Calculated properties

r2SCAN predicts that a Ga atom (bonded to 5 O; 3.96 Å from the defect) at interstitial H (charge +1; as a hydroxyl; nearest metals Ga at 2.4 Å, Ga at 2.5 Å, Ga at 2.7 Å, Ga at 3.1 Å and Ga at 3.4 Å) in a-GaZnO (Ga:Zn = 5:1) (remark: such values missed their lab check; a learned potential made the glass; includes a lasting rearrangement of the glass) has a NQCC C_Q for Ga-71 of 18.0 MHz and a quadrupolar asymmetry of 0.56.
r2SCAN predicts that a Ga atom (bonded to 4 O; 3.31 Å from the defect) at an O vacancy (charge 0; the missing O was bonded to 3 Ga; nearest metals Ga at 1.4 Å, Ga at 2.2 Å, Ga at 2.8 Å, Zn at 3.3 Å and Ga at 3.3 Å) in a-GaZnO (Ga:Zn = 2:1) (remark: such values missed their lab check; a learned potential made the glass) has a NQCC C_Q for Ga-71 of -13.7 MHz and a quadrupolar asymmetry of 0.44.
HSE06 on r2SCAN geometries gives a Ga atom (bonded to 4 O at 1.80 to 1.88 Å) in a-InGaO (In:Ga = 1:2) (quenched, defect-free, sample ID 8) (remark: such values missed their lab check; a learned potential made the glass) a NQCC C_Q for Ga-71 of 22.7 MHz.
r2SCAN predicts that a Ga atom (bonded to 4 O at 1.83 to 1.96 Å) in a-Ga2O3 (quenched, defect-free, sample ID 5) (remark: such values missed their lab check; a learned potential made the glass) has a NQCC C_Q for Ga-71 of 22.4 MHz and a quadrupolar asymmetry of 0.20.
r2SCAN predicts that a Ga atom (bonded to 4 O at 1.84 to 1.91 Å) in amorphous In-Ga-Zn oxide (In:Ga:Zn = 1:4:1) (defect-free, quenched sample 5) (remark: such values missed their lab check; a learned potential made the glass) has a NQCC C_Q for Ga-71 of -14.4 MHz and a quadrupolar asymmetry of 0.34.
LAK on r2SCAN geometries predicts that a Ga atom (bonded to 4 O; 2.92 Å from the defect) at an O vacancy holding one H (charge -1; as H on metal; the missing O was bonded to 1 In, 2 Ga and 1 Zn; nearest metals Ga at 1.8 Å, In at 1.9 Å, Ga at 2.3 Å, Zn at 2.3 Å and Ga at 3.5 Å) in amorphous In-Ga-Zn oxide (In:Ga:Zn = 3:2:1) (remark: such values missed their lab check; a learned potential made the glass; metals trap two of the electrons, and in HSE06 such forms are almost never as stable as charge +1; the sign means little, as η is near 1) has a NQCC C_Q for Ga-71 of 6.1 MHz.
r2SCAN predicts that a Ga atom (with a share of the trapped electrons; neighbours O at 1.86, 1.90 and 1.93 Å; nearest metal In at 2.69 Å; 4.2 Å from the defect) at an O vacancy holding one H (charge -1; as H on metal; the missing O was bonded to 1 In, 1 Ga and 2 Zn; nearest metals Zn at 1.8 Å, Zn at 1.9 Å, Ga at 2.1 Å, In at 2.4 Å and In at 3.4 Å) in amorphous oxide with a metal composition of In:Ga:Zn = 2:3:1 (remark: such values missed their lab check; a learned potential made the glass; metals trap two of the electrons, and in HSE06 such forms are almost never as stable as charge +1) has a NQCC C_Q for Ga-71 of -14.1 MHz and a quadrupolar asymmetry of 0.54.
LAK on r2SCAN geometries gives a Ga atom (bonded to 4 O; 3.34 Å from the defect) at an O vacancy (charge +2; the missing O was bonded to 1 In and 2 Ga; nearest metals Ga at 2.2 Å, In at 2.3 Å, Ga at 2.7 Å, Ga at 2.9 Å and Ga at 3.3 Å) in a-InGaO (In:Ga = 1:5) (remark: such values missed their lab check; a learned potential made the glass) a NQCC C_Q for Ga-71 of 11.0 MHz.
LAK on r2SCAN geometries gives a Ga atom (with a share of the trapped electrons; neighbours O at 1.88, 1.89 and 1.93 Å; nearest metal Zn at 2.51 Å; 1.76 Å from the defect) at an O vacancy (charge 0; the missing O was bonded to 2 In and 1 Ga; nearest metals Zn at 1.5 Å, Ga at 1.8 Å, In at 2.2 Å, In at 2.4 Å and In at 3.7 Å) in amorphous In-Ga-Zn oxide (In:Ga:Zn = 1:2:1) (remark: such values missed their lab check; a learned potential made the glass) a NQCC C_Q for Ga-71 of 16.5 MHz and a quadrupolar asymmetry of 0.72.
LAK on r2SCAN geometries gives a Ga atom (bonded to 4 O; 3.65 Å from the defect) at an O vacancy holding one H (charge +1; as H on metal; the missing O was bonded to 1 Ga and 3 Zn; nearest metals Zn at 2.0 Å, Zn at 2.0 Å, Ga at 2.1 Å, Zn at 2.1 Å and Ga at 3.2 Å) in a-GaZnO (Ga:Zn = 1:1) (remark: such values missed their lab check; a learned potential made the glass) a NQCC C_Q for Ga-71 of 22.4 MHz.